DFT results

According to DFT (r2SCAN), monoclinic Au8InGe2 (C2/m) has an orbital-resolved DOS at EF for Au 5d (eV⁻¹ per Au atom) of 0.083, an orbital-resolved DOS at EF for In 5s (eV⁻¹ per In atom) of 0.16, an orbital-resolved DOS at EF for In 5p (eV⁻¹ per In atom) of 0.29, an orbital-resolved DOS at EF for Ge 4s (eV⁻¹ per Ge atom) of 0.074 and an orbital-resolved DOS at EF for Ge 4p (eV⁻¹ per Ge atom) of 0.38.